First-principles data

Pb2ZrTiO6 [P4mm] was studied in DFT (r2SCAN) (remark: doubtful: it includes the strain energy of another functional's geometry), where its energy relative to the Pmm2 structure equals -9.02 meV/atom.